{"formula": "zinc-blende InP", "sg": "#216", "case": "Na-on-In substitution (NaIn), charge -1, spin 1/2, about C3v symmetry, nucleus: In with 4 P at 2.50 to 2.58 Å, 5.17 Å from the atom with the most spin, mean of 6 alike", "xc": "DFT-HSE06", "remark": "the isotropic part lacks core polarization", "isotropic part of the ¹¹⁵In hyperfine interaction [MHz]": -6.02, "axial hyperfine parameter b for indium-115 (with A∥ = a + 2b) [MHz]": -0.21}
{"formula": "bixbyite In2O3", "case": "Tc-on-In substitution (TcIn), charge +1, spin 3/2, on the In site with 6 O at a mean 2.18 Å, about S6 symmetry, nucleus: In with 6 O at 2.12 to 2.27 Å, 3.35 Å from the atom with the most spin, mean of 6 alike", "xc": "DFT-HSE06", "remark": "the isotropic part lacks core polarization", "isotropic part of the ¹¹⁵In hyperfine interaction [MHz]": 63.0, "axial hyperfine parameter b for indium-115 (with A∥ = a + 2b) [MHz]": 1.97}